First-principles data

WO₃ in No. 57, under uniaxial strain of +1.5% in the [100] direction, other dimensions fixed / HISS+SOC / theoretical E_gap 3.24 eV [measured: unstrained WO3 (P21/c): band gap = 2.7 eV]
Sc₃InGa₂N₆ in No. 47 / r2SCAN / formation energy per atom -1.09 eV per atom
Ba₂SrLa₃Ca₆ in No. 107, +3% equibiaxial strain in (110) / HSE06 / volume 48.6 Å³ per atom
GaAl2PSb2 in P3m1 / LDA / formation energy per atom -0.24 eV per atom
ZrNbTiN₃ in No. 164 / HSE06 / near-Fermi-level density of states (DOS, window half-width ≈ 0.4 eV) 0.211 states/eV per atom
ZrTiPt₂Si₂ in No. 115 / HSE06 / theoretical Eg (direct) 1.766 eV
Mg2Cd2HgTe5 in Imm2, -0.8% biaxial strain in the (100) plane / MACE-MPA-0 (machine-learned potential) / volume 35.7 Å³ per atom
V₃W₅ in No. 229, same cell size and shape as Nb₃W₅ / r2SCAN+SOC / near-Fermi-level density of states (DOS, window half-width ≈ 0.2 eV) 0.682 states/eV per atom